r2SCAN predicts that interstitial H in amorphous InGaZnO4 (cooled at 270 K/ps) (charge -1, with H bonded to In at 1.90 Å, In at 1.93 Å, and 2.42 Å from the nearest O) (remark: a learned potential made the glass; this method's wavenumbers just missed their lab check) has a highest harmonic vibrational frequency of H of 1384 cm^-1 and a Bader net charge on hydrogen of -0.42 e.